- Hg2ZnS3 (space group Cmc21), (100) surface, 6.0 Å film: Stillinger-Weber (force field) surface energy per unit area 0.69 J/m^2
- Fe5Al2 (space group R-3m), (10-11) surface, 10.2 Å film: DFT-r2SCAN (remark: doubtful: it includes the strain energy of another functional's geometry) surface energy per unit area 2.61 J/m^2
- TaPtCuZn (space group #216), (1 1 0) surface plane, thickness t = 17.4 Å: DFT (LDA) (remark: doubtful: it includes the strain energy of another functional's geometry) surface energy per unit area 2.28 J/m^2
- Au9Sn (space group C2/m), (100) surface, 18.6 Å film: DFT-r2SCAN surface energy per unit area 0.89 J/m^2
- Pt2AgTe3 (space group #164), (0001) surface plane, thickness t = 5.2 Å: MACE-MPA-0 (machine-learned potential) surface energy per unit area 0.17 J/m^2
- BaCaTe4 (space group #125), (1 0 0) surface plane, thickness t = 6.9 Å: DFT-PBEsol surface energy per unit area 0.44 J/m^2
- Ru2CoAl3 (space group #129), (1 0 0) surface plane, thickness t = 10.4 Å: DFT-r2SCAN (remark: doubtful: it includes the strain energy of another functional's geometry) surface energy per unit area 2.49 J/m^2
- LiAgMoO4 (space group #82), (1 0 0) surface plane, thickness t = 7.6 Å: DFT-HSE06 surface energy per unit area 0.24 J/m^2
- In4P3As (space group #156), (11-20) surface plane, thickness t = 10.5 Å: r2SCAN+D3(BJ)-ATM surface energy per unit area 0.71 J/m^2
- Sc5Ru4Au (space group #123), (1 1 0) surface plane, thickness t = 6.8 Å: DFT (LDA) (remark: doubtful: it includes the strain energy of another functional's geometry) surface energy per unit area 2.28 J/m^2
- CuAl2Se3I (space group #8), (0 1 0) surface plane, thickness t = 5.8 Å: DFT-PBEsol surface energy per unit area 0.55 J/m^2
- Mo2RuCu (space group #99), (1 1 0) surface plane, thickness t = 9.0 Å: DFT-HSE06 (remark: doubtful: it includes the strain energy of another functional's geometry) surface energy per unit area 2.11 J/m^2